First-principles data

In3Al2NP4 (Cm)
functional: PBEsol
G_VRH: 39.99 GPa
Hill-averaged Young's modulus: 103.5 GPa
Hill-averaged Poisson ratio: 0.294
empirical-model Hv: 6.038 GPa
vL (polycrystal): 5.671 km s⁻¹

rhombohedral Ga3AlP3Sb (R3m, no. 160)
functional: PBEsol
G_VRH: 39.27 GPa
Hill-averaged Young's modulus: 99.68 GPa
c11: 126.3 GPa
c12: 48.41 GPa
c13: 37.44 GPa
c33: 148.9 GPa